Computed values

gas-phase reaction CpRu(CO)₂Et + PH3 → Ru(C2H5)(PH2)(CO)2 + cyclopentadiene / ωB97X-D3(BJ) / singlet TS entropy relative to isolated reactants (T = 298 K, p = 1 bar): -148.0 J/(mol K) / zero-point energy correction to the activation enthalpy from separated reactants (singlet pathway): -4.5 kJ/mol
gas-phase reaction GaClF2 + HCl → GaCl2F + HF / ωB97X-D3(BJ) / singlet TS entropy relative to isolated reactants (T = 298 K, p = 1 bar): -139.1 J/(mol K) / zero-point energy correction to the activation enthalpy from separated reactants (singlet pathway): 1.4 kJ/mol